DFT results

We ran r²SCAN+rVV10 on a surface Ru atom (bonded to H and 9 Ru, and to Si of the adsorbate; 0.1 Å above the adsorbate-free surface's top heavy atom) beside intact adsorbed SiH2 on bare Ru(0001) (coverage 0.99 per nm²) (remark: partly dissociated, with a bond stretched by over 18%; at best metastable, as a reacted form is lower) and found that its ruthenium–hydrogen bond length is 1.69 Å, its shortest Ru-Ru bond distance is 2.63 Å, its length of the longest ruthenium–ruthenium bond is 2.76 Å and its d(Ru–Si_ads) is 2.39 Å.